Q: What does DFT (PBE) give for Mg3V2B10 [Cmmm]?
A: The formation energy from the elements is -0.36 eV atom⁻¹.

Q: What does DFT (PBE) give for orthorhombic yttrium(III) selenide (Y2Se3) [Fddd]?
A: The formation energy from the elements is -1.92 eV atom⁻¹.

Task: estimate the r2SCAN+rVV10 result for cubic MgAg3PS [F-43m].
Answer: formation energy from the elements -0.26 eV atom⁻¹

Q: What does DFT (r2SCAN) give for tetragonal Cs2AuAlAs2 [P42/m]?
A: The net magnetization is 0.00 μB per atom.

Q: What does r2SCAN+U give for monoclinic MgMn2Fe3O8 [Cm]?
A: The net magnetization is 0.43 μB per atom.

Q: What does DFT (r2SCAN) give for LiMnTe2 [I-42d]?
A: The volume is 30.5 Å3/atom.

Task: estimate the r2SCAN+rVV10 result for cubic Ba3GeO [Pm-3m].
Answer: net magnetization 0.00 μB per atom

Task: estimate the hybrid DFT (HSE06) result for monoclinic LiPOF4 [C2/c].
Answer: formation energy from the elements -2.66 eV atom⁻¹